First-principles data

According to HSE06 (partly with r²SCAN force constants) + T-matrix and Boltzmann transport, substitutional tungsten in cubic C (#227) (1×10^20 uncharged defects per cm³, each with 2 unpaired electrons) (remark: the same calculation in r2SCAN missed its lab check; leaves out scattering by the defect's spin or reorientation; from a small supercell, whose images affect the defect strongly) has a mean phonon-defect scattering rate from the mass change alone (4 THz) of 24 ns⁻¹, a mean phonon-defect scattering rate from the mass change alone (6 THz) of 1300 ns⁻¹, a mean phonon-defect scattering rate from the mass change alone (8 THz) of 270 ns⁻¹, a mean phonon-defect scattering rate from the mass change alone (12 THz) of 78 ns⁻¹, a mean phonon-defect scattering rate from the mass change alone (16 THz) of 55 ns⁻¹ and a mean phonon-defect scattering rate from the mass change alone (24 THz) of 75 ns⁻¹.
At the PBEsol (partly with r²SCAN force constants) + T-matrix and Boltzmann transport level, substitutional oxygen on the carbon site in 4H-SiC (#186) (4H polytype, off-center O on the hexagonal C site, neutral charge state, defect concentration 1×10²⁰ cm⁻³) (remark: the same calculation in r2SCAN missed its lab check; from a small supercell, whose images affect the defect strongly) shows a mean phonon-defect scattering rate from the mass change alone (2 THz) of 0.0016 ns⁻¹, a mean phonon-defect scattering rate from the mass change alone (3 THz) of 0.0085 ns⁻¹, a mean phonon-defect scattering rate from the mass change alone (4 THz) of 0.028 ns⁻¹, a mean phonon-defect scattering rate from the mass change alone (6 THz) of 0.16 ns⁻¹, a mean phonon-defect scattering rate from the mass change alone (8 THz) of 0.93 ns⁻¹ and a mean phonon-defect scattering rate from the mass change alone (12 THz) of 0.74 ns⁻¹.
According to HSE06 (partly with r²SCAN force constants) + T-matrix and Boltzmann transport, substitutional germanium on the phosphorus site in GaP (charge state -1, free-carrier scattering neglected, defect concentration 1 × 10²⁰ cm⁻³) (remark: the same calculation in r2SCAN missed its lab check on dopants that give free carriers) has a mean phonon-defect scattering rate from the mass change alone (0.5 THz) of 0.0032 ns⁻¹, a mean phonon-defect scattering rate from the mass change alone (1 THz) of 0.058 ns⁻¹, a mean phonon-defect scattering rate from the mass change alone (1.5 THz) of 0.38 ns⁻¹, a mean phonon-defect scattering rate from the mass change alone (2 THz) of 1.9 ns⁻¹ and a mean phonon-defect scattering rate from the mass change alone (3 THz) of 14 ns⁻¹.
According to HSE06 (partly with r²SCAN force constants) + T-matrix and Boltzmann transport, Cr on Ga's site in ZnInGaO4 (R3m) (ordered model, charge +1, 2 unpaired electrons, no free-carrier scattering, 1e20 defects/cm³) (remark: the same calculation in r2SCAN missed its lab check on dopants that give free carriers; leaves out scattering by the defect's spin or reorientation; the real, disordered material conducts heat much less well) has a mean phonon-defect scattering rate from the mass change alone (0.5 THz) of 0.00034 ns⁻¹, a mean phonon-defect scattering rate from the mass change alone (1 THz) of 0.0053 ns⁻¹, a mean phonon-defect scattering rate from the mass change alone (1.5 THz) of 0.027 ns⁻¹, a mean phonon-defect scattering rate from the mass change alone (2 THz) of 0.081 ns⁻¹, a mean phonon-defect scattering rate from the mass change alone (3 THz) of 0.13 ns⁻¹ and a mean phonon-defect scattering rate from the mass change alone (4 THz) of 0.83 ns⁻¹.
According to HSE06 (partly with r²SCAN force constants) + T-matrix and Boltzmann transport, substitutional chlorine on the oxygen site in MgO (charge state +1, free-carrier scattering neglected, defect concentration 1 × 10²⁰ cm⁻³) (remark: the same calculation in r2SCAN missed its lab check on dopants that give free carriers) has a mean phonon-defect scattering rate from the mass change alone (2 THz) of 0.058 ns⁻¹, a mean phonon-defect scattering rate from the mass change alone (3 THz) of 0.31 ns⁻¹, a mean phonon-defect scattering rate from the mass change alone (4 THz) of 1.1 ns⁻¹, a mean phonon-defect scattering rate from the mass change alone (6 THz) of 7.7 ns⁻¹, a mean phonon-defect scattering rate from the mass change alone (8 THz) of 19 ns⁻¹ and a mean phonon-defect scattering rate from the mass change alone (12 THz) of 20 ns⁻¹.
At the HSE06 (partly with r²SCAN force constants) + T-matrix and Boltzmann transport level, Sn on Ga's site in wurtzite GaN (P63mc) (charge +1, no free-carrier scattering, 1e20 defects/cm³) (remark: the same calculation in r2SCAN missed its lab check on dopants that give free carriers) shows a mean phonon-defect scattering rate from the mass change alone (1 THz) of 0.023 ns⁻¹, a mean phonon-defect scattering rate from the mass change alone (1.5 THz) of 0.13 ns⁻¹, a mean phonon-defect scattering rate from the mass change alone (2 THz) of 0.48 ns⁻¹, a mean phonon-defect scattering rate from the mass change alone (3 THz) of 4.4 ns⁻¹, a mean phonon-defect scattering rate from the mass change alone (4 THz) of 37 ns⁻¹ and a mean phonon-defect scattering rate from the mass change alone (6 THz) of 22 ns⁻¹.
At the r²SCAN + T-matrix and Boltzmann transport level, substitutional iron on the indium site in InP (1×10^20 uncharged defects per cm³, each with 5 unpaired electrons) (remark: this method missed its lab check; leaves out scattering by the defect's spin or reorientation) shows a mean phonon-defect scattering rate from the mass change alone (0.5 THz) of 0.013 ns⁻¹, a mean phonon-defect scattering rate from the mass change alone (1 THz) of 0.26 ns⁻¹, a mean phonon-defect scattering rate from the mass change alone (1.5 THz) of 2.0 ns⁻¹, a mean phonon-defect scattering rate from the mass change alone (2 THz) of 12 ns⁻¹ and a mean phonon-defect scattering rate from the mass change alone (3 THz) of 59 ns⁻¹.
At the PBEsol (partly with r²SCAN force constants) + T-matrix and Boltzmann transport level, Ca on Al's site in alpha-Al2O3 (R-3c) (charge -1, no free-carrier scattering, 1e20 defects/cm³) (remark: the same calculation in r2SCAN missed its lab check on dopants that give free carriers) shows a mean phonon-defect scattering rate from the mass change alone (2 THz) of 0.020 ns⁻¹, a mean phonon-defect scattering rate from the mass change alone (3 THz) of 0.12 ns⁻¹, a mean phonon-defect scattering rate from the mass change alone (4 THz) of 0.46 ns⁻¹, a mean phonon-defect scattering rate from the mass change alone (6 THz) of 5.6 ns⁻¹, a mean phonon-defect scattering rate from the mass change alone (8 THz) of 23 ns⁻¹ and a mean phonon-defect scattering rate from the mass change alone (12 THz) of 16 ns⁻¹.